Computed values

Task: estimate the PET-OMat-S (machine-learned potential) result for a Pb_Ga center (5-fold site) in La₂Pt₄NiGa₃ [C222] (1 of 9 replaced).
Answer: substitution energy E_sub 1.4 eV

Task: estimate the PBEsol result for a Fe_Co center in La₅Co₂Sn [Fmmm] (1 of 8 replaced).
Answer: substitution energy E_sub 0.5 eV